We ran PBEsol on MnHg2S3 (space group No. 119) (biaxially strained by +1.5% in the (100) plane) and found that its length of lattice vector c is 17.45 Å, its theoretical density is 6.482 g cm⁻³, its ⟨dNN⟩ is 2.453 Å, its shortest Mn nearest-neighbour distance is 2.360 Å, its longest Mn–X distance (X = first-shell neighbor) is 2.367 Å and its out-of-plane strain normal to (100) is -1.647 %.

When KSnH3 (space group No. 221) is calculated with PBEsol, the theoretical density is 3.371 g cm⁻³, the ⟨dNN⟩ is 2.325 Å, the a-axis lattice constant is 4.295 Å and the mean bond length between the Sn site and its 6 nearest neighbours is 2.147 Å.

We ran rev-vdW-DF2 on lead bromide (space group No. 62) (+2% strain along [100], no Poisson relaxation) and found that its ⟨dNN⟩ is 3.064 Å, its shortest Pb nearest-neighbour distance is 3.063 Å and its longest Pb–X distance (X = first-shell neighbor) is 3.065 Å.

When HfPN3 (space group Amm2) is calculated with PBEsol, the lowest optical phonon frequency at Γ (imaginary shown as negative) is 74.17 1/cm.

We ran PET-OMat-S+D3(BJ) (machine-learned potential) on SnPtS4 (space group P3m1) and found that its c44 is 13.45 GPa and its Poisson's ratio (Hill) is 0.246.

When AlYO3 (space group No. 156) (at 4.5 GPa) is calculated with HSE06, the theoretical band-gap energy is 4.7 eV.

When SiSn (space group No. 156) is calculated with PET-MAD-S 1.6 (machine-learned potential), the c44 is 27.43 GPa, the Poisson's ratio (Hill) is 0.272, the empirical-model Hv is 4.652 GPa, the vL (polycrystal) is 4.691 km s⁻¹, the speed of sound (shear waves, polycrystal) is 2.627 km s⁻¹ and the Debye temperature derived from elastic moduli is 289.1 K.

We ran rev-vdW-DF2 on ScInBN3 (space group No. 164) (remark: doubtful: it includes the strain energy of another functional's geometry) and found that its formation energy per atom is -0.1 eV/atom.

When Mg3MnZn2O6 (space group No. 156) (P3m1 ordered phase, 25% dissimilar pairs) is calculated with rigid-ion Morse (force field) (remark: not the ground state), the V/N is 12 Å³/atom.

We ran PBE on Sc2Fe5CoB2 (space group No. 127) and found that its magnetic moment per atom is 0.9 μ_B/atom.

When WFeZn2 (space group No. 123) is calculated with PET-OMat-S (machine-learned potential) (remark: without LO-TO splitting), the highest optical phonon frequency at Γ is 238 1/cm.

When RbTiSSe (space group No. 25) is calculated with PET-OMat-S (machine-learned potential), the formation energy per atom is -1.0 eV/atom.

When Zr3Si3P8 (space group P-6) is calculated with PBEsol, the V/N is 19 Å³/atom.

When ThCdSe3 (space group No. 63) is calculated with HSE06, the theoretical direct band gap is 1.731 eV.

When an isolated sheet of tungsten dioxide is calculated with r2SCAN+SOC, the ionization potential is 6.6 eV.

When scandium niobate (space group No. 4) is calculated with PBEsol, the theoretical density is 5.191 g cm⁻³, the ⟨dNN⟩ is 2.000 Å, the a-axis lattice constant is 5.005 Å, the lattice parameter b is 5.045 Å, the length of lattice vector c is 5.194 Å and the β (conventional cell) is 100.1 °.